Computed values

| crystal | case | theory | remark | result |
|---|---|---|---|---|
| biaxially strained (+1.5%) clean Si(001)-(2×1) | neutral Ge atom on Si's site, surface cell area 2.44 nm² | HSE06-D3(BJ)//r2SCAN+rVV10 | r2SCAN+rVV10 missed its lab check | E_seg, 9th → 1st (outermost) layer (negative if favorable) -0.31 eV; ΔE(9→2), negative when favorable -0.02 eV; third-layer segregation energy between the dimer rows, referenced to the ninth layer, negative if favourable -0.05 eV; E(layer 3, under a dimer row) − E(layer 9) 0.06 eV; energy of the atom in the fourth layer between the dimer rows relative to the ninth layer -0.04 eV; ΔE(9→4) under a dimer row, negative when favorable 0.03 eV |
| H-covered Si(001)-2×1, strained by −1.5% in its plane | neutral P atom on Si's site, surface cell area 2.29 nm² | RPBE//r2SCAN+rVV10 | r2SCAN+rVV10 missed its lab check | E_seg, 9th → 1st (outermost) layer (negative if favorable) 0.24 eV; ΔE(9→2), negative when favorable -0.01 eV; third-layer segregation energy between the dimer rows, referenced to the ninth layer, negative if favourable 0.25 eV; E(layer 3, under a dimer row) − E(layer 9) -0.10 eV; energy of the atom in the fourth layer between the dimer rows relative to the ninth layer 0.15 eV; ΔE(9→4) under a dimer row, negative when favorable -0.08 eV |
| clean Ge(001)-(2×1) surface | neutral In atom on Ge's site, surface cell area 1.28 nm² | rev-vdW-DF2//r2SCAN+rVV10 | r2SCAN+rVV10 missed its lab check | E_seg, 9th → 1st (outermost) layer (negative if favorable) -0.88 eV; ΔE(9→2), negative when favorable -0.32 eV; third-layer segregation energy between the dimer rows, referenced to the ninth layer, negative if favourable -0.33 eV; energy of the atom in the fourth layer between the dimer rows relative to the ninth layer -0.18 eV; ΔE(9→4) under a dimer row, negative when favorable -0.04 eV; segregation energy from the ninth to the sixth atomic layer, negative if favourable -0.05 eV |
| clean Si(001)-(2×1) surface | neutral Sn atom on Si's site, surface cell area 2.36 nm² | r2SCAN+rVV10 | this method missed its lab check | E_seg, 9th → 1st (outermost) layer (negative if favorable) -0.99 eV; ΔE(9→2), negative when favorable -0.30 eV; third-layer segregation energy between the dimer rows, referenced to the ninth layer, negative if favourable -0.34 eV; E(layer 3, under a dimer row) − E(layer 9) -0.13 eV; energy of the atom in the fourth layer between the dimer rows relative to the ninth layer -0.26 eV; ΔE(9→4) under a dimer row, negative when favorable 0.13 eV |
| bare GaAs(001)c(4×4)α slab | neutral Zn atom on Ga's site, surface cell area 1.28 nm² | RPBE//r2SCAN+rVV10 | r2SCAN+rVV10 missed its lab check; may include the trapping of the dopant's carrier | E_seg, 9th → 1st (outermost) layer (negative if favorable) -0.48 eV; segregation energy from the ninth atomic layer to the third atomic layer (negative if favourable) 0.07 eV; segregation energy from the ninth atomic layer to the fifth atomic layer (negative if favourable) -0.04 eV; segregation energy from the ninth atomic layer to the seventh atomic layer (negative if favourable) -0.02 eV |
| H-covered Si(001)-2×1, strained by +3.0% in its plane | neutral In atom on Si's site, 2.51 nm² cell | RPBE//r2SCAN+rVV10 | r2SCAN+rVV10 missed its lab check | E_seg, 9th → 1st (outermost) layer (negative if favorable) -0.07 eV; ΔE(9→2), negative when favorable -0.16 eV; third-layer segregation energy between the dimer rows, referenced to the ninth layer, negative if favourable -0.34 eV; E(layer 3, under a dimer row) − E(layer 9) 0.25 eV; energy of the atom in the fourth layer between the dimer rows relative to the ninth layer -0.20 eV; ΔE(9→4) under a dimer row, negative when favorable 0.21 eV |
| clean Ge(001)-(2×1) surface | neutral Sn atom on Ge's site, surface cell area 1.28 nm² | r2SCAN+rVV10 | this method missed its lab check | E_seg, 9th → 1st (outermost) layer (negative if favorable) -0.49 eV; ΔE(9→2), negative when favorable -0.22 eV; third-layer segregation energy between the dimer rows, referenced to the ninth layer, negative if favourable -0.23 eV; energy of the atom in the fourth layer between the dimer rows relative to the ninth layer -0.14 eV; ΔE(9→4) under a dimer row, negative when favorable 0.06 eV; segregation energy from the ninth to the sixth atomic layer, negative if favourable -0.02 eV |
| clean Ge(001)-(2×1) surface | neutral As atom on Ge's site, surface cell area 1.28 nm² | r2SCAN+rVV10 | this method missed its lab check | E_seg, 9th → 1st (outermost) layer (negative if favorable) -0.99 eV; ΔE(9→2), negative when favorable -0.55 eV; third-layer segregation energy between the dimer rows, referenced to the ninth layer, negative if favourable -0.21 eV; E(layer 3, under a dimer row) − E(layer 9) -0.51 eV; energy of the atom in the fourth layer between the dimer rows relative to the ninth layer -0.22 eV; ΔE(9→4) under a dimer row, negative when favorable -0.45 eV |
| clean Si(001)-2×1 | neutral Sb atom on Si's site, 2.36 nm² cell | r2SCAN+rVV10 | this method missed its lab check | E_seg, 9th → 1st (outermost) layer (negative if favorable) -1.69 eV; ΔE(9→2), negative when favorable -0.45 eV; third-layer segregation energy between the dimer rows, referenced to the ninth layer, negative if favourable -0.36 eV; E(layer 3, under a dimer row) − E(layer 9) -0.16 eV; energy of the atom in the fourth layer between the dimer rows relative to the ninth layer -0.32 eV; ΔE(9→4) under a dimer row, negative when favorable -0.25 eV |